| crystal | case | functional | remark | electron affinity χ [eV] |
|---|---|---|---|---|
| Bi2SeTe2 | sheet | hybrid DFT (HSE06) | doubtful | 4.7 |
| indium monoselenide | two-dimensional structure | vdW-DF-C09 | - | 4.3 |
| In3AlGa2Se6 | sheet | DFT (PBEsol) | doubtful | 4.4 |
| HfSn2S4Se2 | sheet, +2.4% biaxial strain in its plane | WC | doubtful | 5.9 |
| In₅GaS₆ | two-dimensional structure | DFT (r2SCAN) | doubtful | 4.4 |
| BiSbS₃ | two-dimensional structure, isotropic in-plane strain of +0.8% | HSE06@PBE | doubtful | 5.1 |
| CrFeBr₆ | two-dimensional structure, isotropic in-plane strain of +0.8% | DFT (PBEsol) | not the ground state | 6.1 |
| ScGe₂SbS₅ | two-dimensional structure | SCAN | doubtful | 5.7 |
| Ge₂SSe | two-dimensional structure, isotropic in-plane strain of -1.2% | DFT (LDA) | - | 3.5 |
| TiSTe | two-dimensional structure, +2% uniaxial strain along the shortest lattice vector | BLYP | doubtful | 4.6 |
| HfSnS4 | sheet, +1.5% uniaxial strain along a shortest lattice vector | DFT (LDA) | - | 6.4 |
| tungsten diselenide | two-dimensional structure, isotropic in-plane strain of +2% | DFT (PBE) | - | 3.8 |
| In₂SbCl | two-dimensional structure | DFT (r2SCAN) | doubtful | 4.0 |
| ScTeCl | two-dimensional structure, -1% uniaxial strain along the shortest lattice vector | r²SCAN+rVV10 | - | 4.9 |
| gallium(II) sulfide | two-dimensional structure | PBEsol+D3 | - | 3.7 |
| Hf₂TeSeS₂ | two-dimensional structure, isotropic in-plane strain of +1% | WC | - | 4.9 |